Calculated properties

an O vacancy with added S near the interface of amorphous Al2O3 on amorphous InGaZnO4, 2.0 Å into the amorphous Al2O3 from interface 1 | DFT-HSE06 (remark: one site in one model; this method missed its lab check) | one third of the trace of the 33S hyperfine tensor A, atom with the most spin, charge state +1 35.0 MHz
O-deficient site (V_O) with added S close to the a-HfO2/a-InGaZn4O7 interface, 0.6 Å into the a-InGaZn4O7 from interface 1 | DFT-HSE06 (remark: one site in one model; this method missed its lab check) | one third of the trace of the 33S hyperfine tensor A, atom with the most spin, charge state +1 73.4 MHz
O-deficient site (V_O) with added S close to the a-Al2O3/a-InGaZn4O7 interface, 0.2 Å into the a-Al2O3 from interface 1 | DFT-HSE06 (remark: one site in one model; this method missed its lab check) | one third of the trace of the 33S hyperfine tensor A, atom with the most spin, charge state +3 24.4 MHz
oxygen-vacancy–sulfur complex near the amorphous SiO2/amorphous InGaZnO4 interface (model no. 2), 0.4 Å into the a-SiO2 from interface 1 | DFT-HSE06 (remark: one site in one model; this method missed its lab check) | one third of the trace of the 33S hyperfine tensor A, atom with the most spin, charge state +1 18.4 MHz